First-principles data

* Ba₂CaO₆U [#14], (010) face, 6.1-Å-thick slab: r2SCAN+D3(BJ) electron affinity χ 3.14 eV
* O₁₂V₆W [#148], (10-11) face, 11.2-Å-thick slab: DFT-HSE06 (remark: doubtful) electron affinity χ 3.62 eV
* BGaNP [#156], (11-20) face, 9.5-Å-thick slab: HSE12s+SOC electron affinity χ 3.43 eV
* Br₆Rb₂Re [#225], (110) face, 11.1-Å-thick slab: optPBE-vdW (remark: not the ground state) electron affinity χ 4.89 eV